Computed values

hybrid DFT (HSE06) run on InHgBi2P2 (indium mercury bismuth phosphide) (space group No. 6), in the unit cell of InHgBi2As2 finished: computed energy gap = 0.0 eV
DFT-PBEsol run on Cs2KRbTe2 (space group P-4m2) finished: electron effective mass m* = 0.31 m_e